Simulation summary

Formula	Case	Theory	Remark	Energy of the +1/-1 transition level relative to the valence-band edge of In0.5Ga0.5As [eV]	Energy of the -1/-2 transition level relative to the valence-band edge of In0.5Ga0.5As [eV]
an As vacancy near the interface of Al2O3 on As-terminated In0.5Ga0.5As(001)	3.8 Å into the In0.5Ga0.5As from interface 1, the upper As-terminated (001) face of In0.5Ga0.5As against Al2O3, at a site bonded to 2 Ga + 2 In	r²SCAN	one site in one model; one charge is only metastable; includes a wider rearrangement of the stack; not converged with the cell's size; the same calculation in HSE06 missed its lab check	0.26	0.54